* SrSn2Se4 in Fdd2, lattice parameters and atomic positions from r2SCAN+rVV10: DFT-HSE06 (remark: it relaxed far from the starting structure) theoretical band gap 1.90 eV